Simulation summary

At the r2SCAN meta-GGA level, Nb3Au2 (space group I4/mmm) (+1.5% uniaxial strain along [001]) shows a density of states within about 0.2 eV of the Fermi energy of 0.668 states/eV per atom, a strain energy per atom of 2.194 meV per atom and a stress along the uniaxial loading direction (positive for tension) of 2.700 GPa.

According to WC+SOC, WNi3 (space group P63/mmc) (+3.6% biaxial strain in the (11-20) plane) has a density of states within about 0.2 eV of the Fermi energy of 0.860 states/eV per atom.